First-principles data

According to DFT (PBEsol), the (010) surface plane of Mn$_{2}$TiSe$_{4}$ (Cm, #8) (3.5 Å film) has an E$_{vac}$ − E$_{VBM}$ of 5.36 eV.
According to HSE06 hybrid DFT, a substitutional Mn impurity at the Ru site in La$_{5}$Ru$_{3}$Al$_{2}$ (I2$_{1}$3, #199) (1 in 12) (remark: doubtful) has a calculated energy of the lowest unoccupied state relative to the highest occupied state of 0.037 eV and a total spin moment m$_{s}$ of the cell of 3 μB.
According to PBEsol+DMFT, a substitutional vanadium impurity at the Mo site in Ta$_{3}$MoAsP$_{3}$ (Amm2, #38) (25% V) has a largest long-lived d-shell local moment in the paramagnetic state of 0.202 μB and an instantaneous d-shell moment (maximum over sites) of 1.873 μB.
According to PBEsol+D3(BJ), K$_{3}$RbAl$_{4}$As$_{4}$O$_{2}$ (P1, #1) (remark: doubtful: it includes the strain energy of another functional's geometry) has an E$_{mix}$ (ref. Rb$_{2}$Al$_{2}$As$_{2}$O and K$_{2}$Al$_{2}$As$_{2}$O, both C2/m) of 2.940 meV/atom.
According to HSE06 hybrid DFT, the (10-10) surface plane of Zr$_{3}$Ir$_{2}$RhGa$_{3}$ (P-62m, #189) (18.6 Å film) (remark: doubtful) has a density of states within about 0.2 eV of the Fermi energy of 0.457 states/eV per atom.
According to PET-OMat-S (machine-learned potential), Co$_{7}$RhZn$_{4}$B$_{4}$ (P1, #1) has a ΔE$_{f}$ of -0.19 eV per atom.
According to MS1, Ba$_{2}$HgP$_{2}$ (Cmc2$_{1}$, #36) (remark: doubtful: it includes the strain energy of another functional's geometry) has a ΔE$_{f}$ of -0.94 eV per atom.
At the r2SCAN meta-GGA level, Al3InCu2 (Fmm2) shows an optical reflectance for 589 nm light of 72.36 %, an index of refraction at 589 nm of 3.339, a k (589 nm) of 5.431, an index of refraction at 193 nm of 0.521 and a k (193 nm) of 2.152.
According to MACE-MPA-0+D3(BJ) (machine-learned potential), a neutral Mn-site vacancy in Nb$_{2}$Mn$_{3}$Ir (P6$_{3}$/mmc, #194) (36-atom cell, from the pure elements) has a formation enthalpy of 2.38 eV.
According to DFT (PBEsol), the (100) surface of RhPt3 (I4/mmm) (7.8 Å film) has a surface formation energy of 2.35 J m-2.
According to r2SCAN+rVV10, the (010) surface plane of double perovskite Sc$_{2}$MnNiO$_{6}$ (8.0 Å film) (remark: not the ground state) has an E$_{vac}$ − E$_{CBM}$ of 4.63 eV.
At the DFT-LDA level, a neutral O interstitial in In4As3Sb (P1) (32-atom cell) (remark: doubtful: the k-points may have missed a band edge, or a crossing of bands) shows a calculated energy of the lowest unoccupied state relative to the highest occupied state of 0.049 eV.
According to HSE06 hybrid DFT, a neutral Sr-on-Mg antisite in SrMg2Rh2 (P4/mbm) (30-atom cell, from the pure elements) (remark: doubtful: it includes the strain energy of another functional's geometry) has a formation enthalpy of 1.37 eV.
At the DFT (PBEsol) level, VW$_{7}$Mo$_{4}$Pd$_{4}$ (I4mm, #107) shows a ΔE$_{f}$ of 0.03 eV per atom.
According to HSE06 hybrid DFT, a substitutional Ag impurity at the Zn site in MgHgZn$_{2}$Se$_{4}$ (I-42m, #121) (1 in 8) (remark: doubtful: it includes the strain energy of another functional's geometry) has a substitutional energy of 2.43 eV.
According to HSE06 hybrid DFT, the (010) surface of SrH2PbO2Br2 (Cm) (10.1 Å film) has a calculated band gap of 4.32 eV.